When a defect pair of a gallium atom occupying an aluminum lattice site and a vacancy on the oxygen sublattice in theta-alumina (charge +1, spin 1/2, on the Al site with 4 O at a mean 1.77 Å and the O site with 3 Al at a mean 1.83 Å, about Cs symmetry, nucleus: Al with 5 O at 1.83 to 1.96 Å, 3.36 Å from the atom with the most spin, mean of 2 alike) is calculated with r2SCAN on HSE06 geometries (remark: this charge is never the stable one; the isotropic part lacks core polarization), the isotropic ²⁷Al hyperfine coupling a is 16.5 MHz and the axial ²⁷Al hyperfine coupling b (A∥ = a + 2b) is 3.35 MHz.
We ran PBEsol on HSE06 geometries on Sr on Al's site in wurtzite AlN (space group P63mc) (charge +2, spin 3/2, about Cs symmetry, nucleus: Al with 4 N at 1.85 to 1.92 Å, 1.92 Å from the atom with the most spin, mean of 2 alike) (remark: the ground state is unsure; the isotropic part lacks core polarization) and found that its isotropic ²⁷Al hyperfine coupling a is -6.17 MHz and its axial ²⁷Al hyperfine coupling b (A∥ = a + 2b) is 0.20 MHz.